Computed values

When the F⁻-mediated oxidation of the Si-Si linkage of cluster Si(SiH3)3-SiH3 (silicon model) by H2O2 in H2O (3 further explicit waters, etchant at 1 mol/L, its parts already together, multistep oxidation) is calculated with LC-ωPBE-D3(BJ)/SMD//B3LYP-D4 (remark: this method missed its lab check), the ΔG‡ at 25 °C (maximum rise in G from the reactants or any prior minimum) is 126.0 kJ/mol and the log10 of the pseudo-first-order Eyring rate constant per bond in s⁻¹ at 25 °C and 1 mol/L preassociated etchant is -9.3.
We ran r²SCAN-D4/SMD//B3LYP-D4 on the aqueous cleavage of the Si-Ge bond of Si(OH)3-Ge(GeH3)3 (a cluster model of SiGe) by OH⁻ (3 further explicit waters, etchant at 1 mol/L, associative path) (remark: this method missed its lab check; ωB97M-V's barriers for Ge and SiGe are far above those from measured etch rates) and found that its ΔG‡ at 25 °C (maximum rise in G from the reactants or any prior minimum) is 55.9 kJ/mol and its log10(k_Eyring/s⁻¹) per bond at 25 °C with 1 mol/L etchant is 3.0.
We ran ωB97M-V/SMD//B3LYP-D4 on the aqueous cleavage of the Si-N bond of SiF3-NHSiH3 (a cluster model of silicon nitride) by HF (1 further explicit water, etchant at 1 mol/L, associative path) (remark: this method missed its lab check; rough, as its top isn't a saddle; ωB97M-V's Si-N barriers are far below those from measured etch rates) and found that its ΔG‡ at 25 °C (maximum rise in G from the reactants or any prior minimum) is 50.6 kJ/mol and its log10(k_Eyring/s⁻¹) per bond at 25 °C with 1 mol/L etchant is 3.9.
When the wet-chemical oxidation of the Si-H bond in a SiH(SiH3)2-H cluster representing silicon by aqueous HO2⁻ (6 further explicit waters, etchant at 1 mol/L, multistep oxidation) is calculated with ωB97M-V/C-PCM//B3LYP-D4 (remark: this method missed its lab check), the ΔG‡ at 25 °C (maximum rise in G from the reactants or any prior minimum) is 84.3 kJ/mol and the log10(k_Eyring/s⁻¹) per bond at 25 °C with 1 mol/L etchant is -2.0.
We ran r²SCAN-D4/SMD//B3LYP-D4 on the aqueous cleavage of the Si-C bond of Si(OH)3-CH3 (a cluster model of a low-k organosilicate) by water (4 further explicit waters, in pure water, an alternative to the lowest path found, dissociative path) (remark: this method missed its lab check; rough, as a constrained structure stands in for a saddle) and found that its ΔG‡ at 25 °C (maximum rise in G from the reactants or any prior minimum) is 180.2 kJ/mol.
When the H2O2-induced oxidation in water of the Si–Ge linkage in a Si(GeH3)(OH)2–GeH3 cluster representing SiGe (4 further explicit waters, etchant at 1 mol/L, multistep oxidation) is calculated with ωB97M-V/SMD//B3LYP-D4 (remark: this method missed its lab check; ωB97M-V's barriers for Ge and SiGe are far above those from measured etch rates), the ΔG‡ at 25 °C (maximum rise in G from the reactants or any prior minimum) is 84.4 kJ/mol, the log10(k_Eyring/s⁻¹) per bond at 25 °C with 1 mol/L etchant is -2.0 and the log k2 (Eyring, per bond, k2 in M⁻¹ s⁻¹, 25 °C, infinite dilution) is -2.0.
When the oxidation of the Si–Si bond in the silicon cluster model SiH2(SiH3)-SiH3 by HO2⁻ in aqueous solution (4 further explicit waters, etchant at 1 mol/L, an alternative to the lowest path found, multistep oxidation) is calculated with r²SCAN-D4/SMD//B3LYP-D4 (remark: this method missed its lab check), the ΔG‡ at 25 °C (maximum rise in G from the reactants or any prior minimum) is 33.5 kJ/mol.
When Hf–O bond cleavage in Hf(OH)3-OHf(OH)3 (a cluster model of HfO2) by HF2⁻ in aqueous solution (4 further explicit waters, etchant at 1 mol/L, an alternative to the lowest path found, a path on which the metal first binds the new group) is calculated with PBE0-D3(BJ)/SMD//B3LYP-D4 (remark: this method missed its lab check; the metal has fewer neighbors than in many solids, so may react far more easily than its film; the metal may hold too few waters; ωB97M-V's barriers on metals are below measured ones; forms with a further bridge, which can be much lower, were left out), the ΔG‡ at 25 °C (maximum rise in G from the reactants or any prior minimum) is 54.7 kJ/mol.
We ran ωB97M-V/C-PCM//B3LYP-D4 on Si–O bond cleavage in Si(OSiH3)(OH)2-OH (a cluster model of SiO2) by H2F3⁻ in aqueous solution (3 further explicit waters, etchant at 1 mol/L, an alternative to the lowest path found, associative path) (remark: this method missed its lab check) and found that its ΔG‡ at 25 °C (maximum rise in G from the reactants or any prior minimum) is 52.2 kJ/mol.